Calculated properties

When an interstitial H atom (H_i) in orthorhombic MgBa2As2 [Cmc21] (in the growth that favours it most) is calculated with r²SCAN+rVV10 with HSE06 band edges, the E_form (E_F at midgap) is 1.16 eV.